Calculated properties

At the HSE06 level, GeSi2As3 (C2/m) shows a calculated single-layer band gap of 2.36 eV.